DFT results

Crystal & Case & Functional & Remark & Quadrupole interaction constant C_Q of the ⁷¹Ga nucleus [MHz] \\
\hline
amorphous In-Ga-O with In:Ga = 1:5 & Ga atom (bonded to 4 O; 3.67 Å from the defect) at an O vacancy (charge +2; the missing O was bonded to 1 In and 2 Ga; nearest metals Ga at 2.1 Å, In at 2.3 Å, Ga at 3.1 Å, Ga at 3.5 Å and In at 3.6 Å) & HSE06 on r2SCAN geometries & such values missed their lab check; a learned potential made the glass & 13.5 \\